Simulation summary

Q: What does r2SCAN give for CaSnIrO6 (space group P-31c)?
A: The principal component of the electric field gradient at the calcium site is -0.43 ×10²¹ V/m², the asymmetry parameter η of the Ca EFG tensor is 0.26, the magnitude of the Ca quadrupole coupling constant is 0.426 MHz, the highest-frequency Ca NQR line is 0.091 MHz, the principal component of the electric field gradient at the tin site is 6.93 ×10²¹ V/m² and the asymmetry parameter η of the Sn EFG tensor is 0.03.

Q: What does r2SCAN+rVV10 give for TlSrPO4 (space group P21/m)?
A: The principal component of the electric field gradient at the phosphorus site is -0.67 ×10²¹ V/m² and the asymmetry parameter η of the P EFG tensor is 0.75.

Q: What does r2SCAN give for CsBa2Zn2F9 (space group R3m)?
A: The principal component of the electric field gradient at the cesium site is 3.01 ×10²¹ V/m², the asymmetry parameter η of the Cs EFG tensor is 0.00, the magnitude of the Cs quadrupole coupling constant is 0.249 MHz and the highest-frequency Cs NQR line is 0.053 MHz.

Task: estimate the r2SCAN+rVV10 result for C10H8I4N2Pd (space group P2_1/c).
Answer: principal component of the electric field gradient at the nitrogen site -4.06 ×10²¹ V/m², asymmetry parameter η of the N EFG tensor 0.03, magnitude of the N quadrupole coupling constant 2.01 MHz and highest-frequency N NQR line 1.52 MHz

Q: What does r2SCAN+U give for stibivanite (VSb2O5) (space group C2/c)?
A: The principal component of the electric field gradient at the vanadium site is 6.78 ×10²¹ V/m², the asymmetry parameter η of the V EFG tensor is 0.22, the magnitude of the V quadrupole coupling constant is 8.52 MHz, the highest-frequency V NQR line is 1.82 MHz, the principal component of the electric field gradient at the antimony site is -37.2 ×10²¹ V/m² and the asymmetry parameter η of the Sb EFG tensor is 0.25.

Task: estimate the r2SCAN result for Ca3RhCu3 (space group C2/m).
Answer: principal component of the electric field gradient at the rhodium site -3.18 ×10²¹ V/m² and asymmetry parameter η of the Rh EFG tensor 0.46

Task: estimate the r2SCAN result for BaV2P2 (space group I4/mmm).
Answer: principal component of the electric field gradient at the barium site -12.9 ×10²¹ V/m², asymmetry parameter η of the Ba EFG tensor 0.05, magnitude of the Ba quadrupole coupling constant 73.7 MHz, highest-frequency Ba NQR line 36.9 MHz, principal component of the electric field gradient at the vanadium site 1.88 ×10²¹ V/m² and asymmetry parameter η of the V EFG tensor 0.62

Task: estimate the r2SCAN+rVV10 result for Ba2NiPd (space group R3m).
Answer: principal component of the electric field gradient at the nickel site 0.74 ×10²¹ V/m², asymmetry parameter η of the Ni EFG tensor 0.00, magnitude of the Ni quadrupole coupling constant 2.89 MHz, highest-frequency Ni NQR line 1.45 MHz, principal component of the electric field gradient at the palladium site 6.33 ×10²¹ V/m² and asymmetry parameter η of the Pd EFG tensor 0.00